DFT results

According to r2SCAN+rVV10, a (10-10)-cut slab of B4 (wurtzite, P63mc) AlN with 6 cationic layers and vacuum on both sides (3×2 cell, bare, 1 Ga_Al per 92 Å² cell, dopants in the second cation layer) (remark: not checked against measurements) has a mean effective coordination number of Ga of 4.0, a mean bond length of Ga of 1.947 Å, a mean Bader charge of Ga of 1.59 e and a mean change in the bond vectors far from the dopants of 0.00 Å.